Computed values

amorphous Al2O3 film surface with an areal OH density of 7.2/nm², reaction O-[C6H15Si]* + MoCl5 → O-MoCl4* + [C6H15Si]Cl at a full inhibitor layer of butyl(dimethylamino)dimethylsilane (bound by SiMe2(nBu)(NMe2) + H* → SiC6H15* + C2H7N; 2.7 per nm²), 1.11 nm² surface unit cell, gas-phase pressure of 10 Pa by transition-state theory on rev-vdW-DF2//r²SCAN+rVV10 (remark: not checked against measurements; an unconfirmed saddle; one patch of a glass that a learned potential made; the separated products may be too high; the slab has a lower form; with estimated vibrations) → log10 of the net rate per site in s⁻¹ at 250 °C, ignoring competing reactions -15.3, log10 of the net rate per site in s⁻¹ at 400 °C, ignoring competing reactions -12.4, log10 of the net rate per site in s⁻¹ at 550 °C, ignoring competing reactions -10.6
amorphous SiO2 with 4.1 OH per nm², reaction BuPO3H2 → O2P(OH)Bu* + H* (by O-H scission, opening one of the surface's Si-O bonds; BuPO3H2 = butylphosphonic acid), 1.45 nm² cell, gas at 10 Pa by transition-state theory on optB88-vdW//r²SCAN+rVV10 (remark: r2SCAN+rVV10 missed its lab check on sticking probabilities; an unconfirmed saddle; one patch of a glass that a learned potential made; the product can fall back, so it assumes a further step that takes 1 s; the slab has a lower form; with estimated vibrations) → log10 of the net rate per site in s⁻¹ at 150 °C, ignoring competing reactions -3.2, log10 of the net rate per site in s⁻¹ at 250 °C, ignoring competing reactions -3.3, log10 of the net rate per site in s⁻¹ at 350 °C, ignoring competing reactions -5.4, log10 of the net rate per site in s⁻¹ at 450 °C, ignoring competing reactions -7.0